DFT results

formula; symmetry; system; method; remark; result
orthorhombic perovskite PbZrO3; Pbam; Ru_i defect, optimal growth conditions for doping, Ru at 0 eV on a chemical-potential scale where the pure element is 0; r²SCAN with HSE06 band edges; "a lower state may be missing; not checked against measurements"; "formation energy in the +4 charge state with the Fermi level at the valence band maximum -4.12 eV; formation energy in the +3 charge state with the Fermi level at the valence band maximum -2.76 eV; formation energy in the +2 charge state with the Fermi level at the valence band maximum -1.43 eV; formation energy in the +1 charge state with the Fermi level at the valence band maximum 0.63 eV; formation energy in the 0 charge state with the Fermi level at the valence band maximum 3.13 eV; formation energy in the -1 charge state with the Fermi level at the valence band maximum 6.59 eV"
MgZnSe2; P-4m2; Cr_i defect, ordered alloy, under the most favorable growth conditions for the defect, Δμ_Cr = 0 eV relative to the elemental phase; r²SCAN+rVV10 with HSE06 band edges; "a lower state may be missing; not checked against measurements"; "formation energy in the +2 charge state with the Fermi level at the valence band maximum -0.83 eV; formation energy in the +1 charge state with the Fermi level at the valence band maximum -0.03 eV; formation energy in the 0 charge state with the Fermi level at the valence band maximum 2.83 eV; formation energy for EF in the middle of the band gap 1.44 eV"
rhombohedral perovskite LaAlO3; -; Sc_Al defect, under the most favourable growth conditions for the dopant, Δμ_Sc = -8.01 eV and Δμ_Al = -6.91 eV relative to the elemental phases; r²SCAN with HSE06 band edges; not checked against measurements; "formation energy in the 0 charge state with the Fermi level at the valence band maximum 0.73 eV; formation energy for EF in the middle of the band gap 0.73 eV"
Ge4SeS3; P-1; Te_S defect, chemically ordered alloy, 2i position with 3 germanium neighbours averaging 2.43 Å away, growth most favourable to incorporation there, tellurium and sulfur chemical potentials of -0.13 and -0.6 eV with respect to their elemental values; r²SCAN+rVV10 with HSE06 band edges; "not converged with the cell's size; not checked against measurements"; "formation energy in the 0 charge state with the Fermi level at the valence band maximum 0.30 eV; formation energy for EF in the middle of the band gap 0.30 eV"
rhombohedral Bi2Se3; R-3m; Sb on Bi's site, in the growth that favours it most, with chemical potentials relative to the elements of 0 eV for Sb and -0.37 eV for Bi; r²SCAN+rVV10 with HSE06 band edges; "the defect may not keep this charge in a larger cell; not checked against measurements"; formation energy in the +1 charge state with the Fermi level at the valence band maximum 0.32 eV
As2Se3; C2/m; B_Se defect, 4i Wyckoff site, 3 As neighbours, mean distance 2.64 Å, most favourable growth conditions, Δμ_B = -0.27 eV and Δμ_Se = -0.2 eV relative to the elemental phases; r²SCAN+rVV10 with HSE06 band edges; "not converged with the cell's size; a lower state may be missing; not checked against measurements"; "formation energy in the -1 charge state with the Fermi level at the valence band maximum 2.84 eV; formation energy in the -2 charge state with the Fermi level at the valence band maximum 3.99 eV"
Ga3AlP4; P-43m; Ni_Al defect, chemically ordered alloy, growth conditions giving the lowest formation energy, Δμ(Ni) = -0.66 eV, Δμ(Al) = -1.19 eV with respect to elemental Ni and Al; r²SCAN with HSE06 band edges; "not converged with the cell's size; not checked against measurements"; formation energy in the +1 charge state with the Fermi level at the valence band maximum 1.77 eV
cuprite Cu2O; -; substitutional vanadium impurity at the Cu site, under the most favourable growth conditions for the dopant, Δμ_V = -4.94 eV and Δμ_Cu = 0 eV relative to the elemental phases; r²SCAN with HSE06 band edges; not checked against measurements; "formation energy in the +2 charge state with the Fermi level at the valence band maximum 3.08 eV; formation energy in the +1 charge state with the Fermi level at the valence band maximum 3.52 eV; formation energy in the 0 charge state with the Fermi level at the valence band maximum 4.84 eV; formation energy in the -1 charge state with the Fermi level at the valence band maximum 6.26 eV; formation energy in the -2 charge state with the Fermi level at the valence band maximum 8.60 eV; formation energy for EF in the middle of the band gap 4.53 eV"